First-principles data

r²SCAN predicts that BrCa<sub>2</sub>H<sub>3</sub> (space group P-3m1) (temperature: 300 K) has a lattice thermal conductivity κ<sub>l</sub> in the c direction of 1.6 W/(m K).
r2SCAN with HSE06 band edges gives O vacancy in Sr2InNbO6 (space group P21/c) (site 4e at 0.26 0.73 0.46) a N<sub>unpaired</sub> (q = -2) of 2.
r2SCAN+U predicts that Ta3W(PO4)6 (space group R3) (at 300 K) has a phonon thermal conductivity along the a axis of 1.8 W/(m K), a κ<sub>lat</sub> (b axis) of 1.8 W/(m K) and a lattice thermal conductivity κ<sub>l</sub> in the c direction of 1.5 W/(m K).
r²SCAN gives 197Au Mössbauer spectroscopy of AuCSc<sub>2</sub>Y (space group P4/mmm) a quadrupole splitting ΔE<sub>Q</sub> of Au of -3.09 mm/s, a gold electric field gradient (V<sub>zz</sub>) of -29.2 ×10²¹ V/m² and a (V<sub>xx</sub> − V<sub>yy</sub>)/V<sub>zz</sub> at the Au site of 0.00.
r2SCAN+SOC predicts that Cr<sub>2</sub>Ni<sub>9</sub>Zn (space group P4/mmm) has a Cr orbital magnetic moment (spin quantization axis along c) of 0.003 μB and a Cr orbital magnetic moment (spin quantization axis along a) of 0.004 μB.
r²SCAN predicts that CoIrV (space group P6<sub>3</sub>/mmc) has an iridium electric field gradient (V<sub>zz</sub>) of -15.1 ×10²¹ V/m², a (V<sub>xx</sub> − V<sub>yy</sub>)/V<sub>zz</sub> at the Ir site of 0.00, a magnitude of the Ir quadrupole coupling constant of 297 MHz and a highest Ir NQR frequency of 149 MHz.
HSE06+SOC gives electrons in FeAs4 (space group C2/m) a thermoelectric power at 300 K and a carrier density of 1e+18 cm⁻³ of -428 μV K⁻¹, a thermoelectric power at 300 K and a carrier density of 1e+19 cm⁻³ of -253 μV K⁻¹, a thermoelectric power at 300 K and a carrier density of 1e+20 cm⁻³ of -126 μV K⁻¹ and a thermoelectric power at 300 K and a carrier density of 1e+21 cm⁻³ of -36 μV K⁻¹.
r2SCAN+SOC gives Ge<sub>4</sub>Mn<sub>6</sub>ScSn<sub>2</sub> (space group P6/mmm) a MAE/V of -0.83 MJ/m³ and an E<sub>MCA</sub> of -0.17 meV per magnetic atom.
r²SCAN predicts that 197Au Mössbauer spectroscopy of AuNi<sub>8</sub> (space group I4/mmm) has a quadrupole splitting ΔE<sub>Q</sub> of Au of 0.39 mm/s, a gold electric field gradient (V<sub>zz</sub>) of 3.68 ×10²¹ V/m² and a (V<sub>xx</sub> − V<sub>yy</sub>)/V<sub>zz</sub> at the Au site of 0.00.
r²SCAN predicts that the 193Ir Mössbauer spectrum of Ni3Ir (space group I4/mmm) has a quadrupole splitting ΔE<sub>Q</sub> of Ir of -0.46 mm/s, an iridium electric field gradient (V<sub>zz</sub>) of -2.99 ×10²¹ V/m² and a (V<sub>xx</sub> − V<sub>yy</sub>)/V<sub>zz</sub> at the Ir site of 0.00.
r²SCAN predicts that IrRh<sub>5</sub>Sc<sub>6</sub> (space group Cmmm) has an iridium electric field gradient (V<sub>zz</sub>) of -0.39 ×10²¹ V/m², a (V<sub>xx</sub> − V<sub>yy</sub>)/V<sub>zz</sub> at the Ir site of 0.04, a magnitude of the Ir quadrupole coupling constant of 7.74 MHz and a highest Ir NQR frequency of 3.87 MHz.
r²SCAN predicts that BaIrAuGa2 (space group P4/mmm) has a magnitude of the Ir quadrupole coupling constant of 42.9 MHz, a highest Ir NQR frequency of 21.4 MHz, a gold electric field gradient (V<sub>zz</sub>) of -61.5 ×10²¹ V/m², a (V<sub>xx</sub> − V<sub>yy</sub>)/V<sub>zz</sub> at the Au site of 0.00, a magnitude of the Au quadrupole coupling constant of 813 MHz and a highest Au NQR frequency of 406 MHz.
r2SCAN+rVV10 predicts that LuTe<sub>3</sub> (space group Cmcm) has a light transmittance τ<sub>v</sub> of a 10 nm layer of 57 %.
r2SCAN+rVV10 with HSE06 band edges gives Cmcm Sr3Sn2O7(100) on Pbca PdSe2(001) (remark: this method missed its lab check) a conduction band offset ΔE<sub>c</sub> (positive if lower in PdSe<sub>2</sub>) of 1.96 eV.
r2SCAN+SOC gives Ti2Mn3Al (space group P63/mmc) a MAE/V of 0.038 MJ/m³ and an E<sub>MCA</sub> of 0.0070 meV per magnetic atom.
r²SCAN predicts that In2(CN2)3 (space group R-3c) (at 600 K) has a c-axis κ<sub>ph</sub> within one 100 nm crystallite of 4.3 W/(m K).
r2SCAN+rVV10 with HSE06 band edges predicts that a film of BaMg<sub>2</sub>Bi<sub>2</sub> (0001) [P-3m1] on BAs (110) [F-43m] (remark: this method missed its lab check) has a valence band offset ΔE<sub>v</sub> (positive if lower in BAs) of 0.59 eV.
r2SCAN+rVV10 gives LaCeCu2Bi2Sb2 (space group P4mm) an average QTAIM charge of La of 1.49 e, an average QTAIM charge of Ce of 1.46 e, an average QTAIM charge of Cu of -0.15 e, an average QTAIM charge of Bi of -0.51 e and an average QTAIM charge of Sb of -0.82 e.
r2SCAN with HSE06 band edges gives a native gallium interstitial (Ga<sub>i</sub>) in F<sub>5</sub>GaMg (space group C222<sub>1</sub>) (in the growth regime where the defect forms most readily) (remark: further charges may be stable) a defect formation energy of the +3 charge state for E<sub>F</sub> at the valence band edge of -13.31 eV and a defect formation energy of the +2 charge state for E<sub>F</sub> at the valence band edge of -7.66 eV.
r²SCAN predicts that Ag<sub>4</sub>AuSn (space group Amm2) has a gold electric field gradient (V<sub>zz</sub>) of 2.44 ×10²¹ V/m², a (V<sub>xx</sub> − V<sub>yy</sub>)/V<sub>zz</sub> at the Au site of 0.97, a magnitude of the Au quadrupole coupling constant of 32.2 MHz and a highest Au NQR frequency of 18.5 MHz.
r2SCAN+SOC gives AgPd<sub>3</sub> (space group Cmmm) a MAE/V of 0.026 MJ/m³ and an E<sub>MCA</sub> of 0.0034 meV per magnetic atom.
r2SCAN+SOC predicts that AlCr<sub>6</sub>Sn (space group R-3) has a MAE/V of 0.47 MJ/m³ and an E<sub>MCA</sub> of 0.061 meV per magnetic atom.
r2SCAN+rVV10 and r2SCAN gives BS<sub>3</sub>Sn (space group P2<sub>1</sub>/c) an effective mass of the electron polaron of 0.88 m0.
r2SCAN+rVV10 gives SnSb (space group I4mm) a light transmittance τ<sub>v</sub> of a 10 nm layer of 12 %.
r²SCAN gives skutterudite-type NiP<sub>3</sub> a first (lowest) plasmon energy of 20.77 eV.
r²SCAN predicts that Au<sub>4</sub>Sr (space group C2/m) has a gold electric field gradient (V<sub>zz</sub>) of -15.9 ×10²¹ V/m² and a (V<sub>xx</sub> − V<sub>yy</sub>)/V<sub>zz</sub> at the Au site of 0.52.
DD-RSH-CAM gives interstitial hydrogen (H<sub>i</sub>) in Mg<sub>2</sub>Sb<sub>2</sub>Sr (space group P-3m1) a charge-state transition level (−1/+1) referenced to the VBM of 0.61 eV and a charge-state transition level (−1/+1) under the CBM of 1.00 eV.
r2SCAN+SOC gives Fe<sub>2</sub>Ni<sub>9</sub>V (space group P4/mmm) a MAE/V of -0.50 MJ/m³ and an E<sub>MCA</sub> of -0.068 meV per magnetic atom.
r2SCAN+rVV10 with HSE06 band edges predicts that niobium incorporated on the titanium sublattice (Nb<sub>Ti</sub>) in O<sub>3</sub>SnTi (space group P2<sub>1</sub>/m) (in the growth regime where the defect forms most readily) has a defect formation enthalpy with the Fermi energy at midgap of 0.41 eV.
GW (G0W0 from r2SCAN) predicts that ordered Cd<sub>0.2</sub>Zn<sub>0.8</sub>O (space group I-4m2) has a calculated energy band gap of 2.2 eV.
r2SCAN+rVV10 shifted to the HSE06 gap gives C<sub>12</sub>H<sub>9</sub>BrN<sub>2</sub> (space group P-1) a direct contribution to the absorption coefficient at 589 nm of 2.8 per μm.
r2SCAN+SOC gives Ca2CrAsO6 (space group P21/m) a local orbital moment on Cr with [0.28 0 1] as the spin quantisation axis of -0.025 μB and a local orbital moment on Cr with [1 0 −0.27] as the spin quantisation axis of -0.024 μB.